1. zinc-blende carborundum, complex formed by a C-on-Si antisite and interstitial H, 3C polytype, charge 0, spin 1/2, about C3v symmetry, nucleus: C with 1 H at 1.09 Å and 3 Si at 1.85 Å, 2.74 Å from the atom with the most spin: r2SCAN on HSE06 geometries (remark: in a test radical the isotropic part was over 25% off the all-electron value) isotropic ¹³C hyperfine coupling a 45.2 MHz, axial ¹³C hyperfine coupling b (A∥ = a + 2b) 4.75 MHz